r2SCAN+U gives CuP2TeO8 (space group P21/m) a first-neighbor distance r(P–O) of 1.50 angstrom, a first-neighbor distance r(Cu–O) of 1.87 angstrom and a first-neighbor distance r(Te–O) of 1.90 angstrom.
r²SCAN predicts that KGdP2O7·2H2O (space group P21/c) has a first-neighbor distance r(H–O) of 0.97 angstrom, a first-neighbor distance r(P–O) of 1.51 angstrom, a first-neighbor distance r(Gd–O) of 2.28 angstrom and a first-neighbor distance r(K–O) of 2.70 angstrom.
r²SCAN predicts that GaPtBa2O6 (space group #166) has a first-neighbor distance r(Ga–O) of 1.94 angstrom, a first-neighbor distance r(Pt–O) of 1.98 angstrom and a first-neighbor distance r(Ba–O) of 2.80 angstrom.
r2SCAN+rVV10 gives C15H12F3N3 (space group #2) a first-neighbor distance r(C–H) of 1.08 angstrom, a first-neighbor distance r(C–N) of 1.33 angstrom, a first-neighbor distance r(C–F) of 1.34 angstrom, a first-neighbor distance r(N–N) of 1.34 angstrom and a first-neighbor distance r(C–C) of 1.36 angstrom.